DFT results

r2SCAN+rVV10 gives mercury on the thallium site in hexagonal TlBr (P6$_3$/mmc, No. 194) (1 in every 18 substituted) a net spin moment of the cell of 1 μB and a largest spin moment on one atom of 0.428 μB.
PBEsol predicts that sodium on a lattice site in hexagonal diamond Si (1 in every 36 substituted) (remark: doubtful: the moment doesn't fit the electron count, so bands are partly filled on this k-mesh) has a net spin moment of the cell of 0.777 μB and a largest spin moment on one atom of 0.040 μB.